Simulation summary

ordered Ba₀.₅Sr₀.₅HfO₃ [No. 123]; HSEsol; theoretical energy gap: 5.1 eV
Tl₂InScF₆ [No. 225]; DFT (PBEsol); formation enthalpy: -2.5 eV atom⁻¹
CoZnO₂ [No. 156], P3m1 chemical order, 50% hetero-pairs; PBE+U (remark: doubtful: it includes the strain energy of another functional's geometry); configurational energy relative to the ordered P3m1 structure containing 33% unlike pairs: -5.311 meV/atom
RuPbGeTaO₆ [No. 216]; LAK; density of states N(E) averaged over approximately EF ± 0.2 eV: 0.291 states/eV per atom; spin polarisation in the vicinity of the Fermi level: -97.98 %; maximum site-projected spin moment: 0.824 Bohr magnetons
VNbS₄ [No. 187], (0001) plane strained biaxially by -1.2%; optB86b-vdW; magnetization M: 0.2 μB per atom
tantalum(V) oxide [No. 55]; DFT (PBEsol) (remark: doubtful: it includes the strain energy of another functional's geometry); energy difference ΔE with respect to the Pmm2 phase: 63.88 meV/atom
PbCdSSe [No. 187]; PET-OMAD-S+D3(BJ) (machine-learned potential); mean atomic volume: 30 Å³ per atom
Pb₃C₂Ge [No. 119]; r2SCAN meta-GGA; mean atomic volume: 21 Å³ per atom
Na3N [P6/mmm]; DFT (PBEsol); lattice parameter a: 4.429 angstrom; c: 4.718 angstrom; D_calc: 1.719 g/cm3; mean nearest-neighbor separation: 2.458 angstrom; shortest N–neighbor distance in the first coordination shell: 2.359 angstrom; longest N–neighbour distance in the first coordination sphere: 2.557 angstrom
WTiO₄ [No. 65], +4.5% uniaxial deformation along [100]; DFT (PBE); mean atomic volume: 11 Å³ per atom
ordered PtNiGe₀.₅Si₁.₅ [No. 6]; DFT (PBEsol); lattice parameter a: 5.399 angstrom; b-axis lattice constant: 3.517 angstrom; c: 5.801 angstrom; D_calc: 10.02 g/cm3; mean nearest-neighbor separation: 2.372 angstrom; angle between the a and c axes of the conventional cell: 90.51 °
YLuSi2O7 [C2], -0.75% biaxial strain in the (001) plane; DFT (PBE); directional harmonic mean hole mass ⟨1/mh*⟩⁻¹: 2.721 m₀; E_strained − E_unstrained: 1.092 meV/atom; average in-plane normal stress (+ tensile, − compressive): -1.613 GPa